compound	symmetry	theory	lowest zone-centre optic mode frequency (negative when imaginary) [cm^-1]
C28H12F4N4O2S2	P-1	PET-MAD-S 1.6+D3(BJ) (machine-learned potential)	46.28
LiTa3O8	P21/c	MACE-MPA-0 (machine-learned potential)	45.73
Lu3ZrRu4	C2/m	GGA-PBEsol	69.07
ZrTaV6	Amm2	MACE-MPA-0 (machine-learned potential)	93.17
NbCrMo2C2N2	P-3m1	MACE-MPA-0 (machine-learned potential)	54.93
MgLa2ZrO6	R-3	MACE-MPA-0 (machine-learned potential)	-40.78
SrAu2Zn2	P4/nmm	GGA-PBEsol	23.34
Ba2Mg5Si3	P4mm	PET-MAD-S 1.6 (machine-learned potential)	69.26
Hf4Mn	Ibam	PET-OMat-S (machine-learned potential)	42.28
Zr2Nb4FeAs2	Amm2	SevenNet-0 (machine-learned potential)	72.62
ScFeO3	R-3c	MACE-MPA-0 (machine-learned potential)	-227.4
Co2CuSn	Fm-3m	r²SCAN	191.4
AlIn3Ga4As6Sb2	Pm	PET-OMAD-S (machine-learned potential)	35.69
Co4NiSi5	P4/m	SevenNet-l3i5 (machine-learned potential)	17.68
Y2TeS	R3m	HSE03	125.2
La2Co3RuGe4	P-4m2	PET-OMat-S (machine-learned potential)	84.08
V3Mo3Ge2	Pmm2	MACE-MPA-0 (machine-learned potential)	82.82
NbIr2	Fd-3m	GGA-PBEsol	-101.4
Ag4Au5Pd	P2/m	GGA-PBEsol	55.48
Cs2Li2ZrSe4	C222	SevenNet-0+D3(BJ) (machine-learned potential)	34.31
Sc2GeO2	I4/mmm	MACE-MPA-0 (machine-learned potential)	66.45
ReMoPSb3	Cm	MACE-MPA-0 (machine-learned potential)	89.46
Ba2Au4InSi3	P-4m2	HSE	41.27
WZnGa2	I-4m2	BEEF-vdW	65.04